First-principles data

Compound	Space group	System	Theory	Result
manganese mononitride	I4/mmm, No. 139	+1% (001) biaxial strain	HSE12	calculated Eg 0.00 eV
Mo₃TaSe₈	P-6m2, No. 187	-1.6% (0001) biaxial strain	r2SCAN+rVV10	DOS within ~0.4 eV of EF 0.212 states/eV per atom
MgCa₄Te₅	R-3m, No. 166	pressurized to 6 GPa	DFT-r2SCAN	electron effective mass m* 0.34 m₀
D03 SnNi₃	-	pressurized to 8 GPa	LAK	DOS within ~0.2 eV of EF 0.646 states/eV per atom; average band velocity magnitude at EF 5.012 10⁵ m/s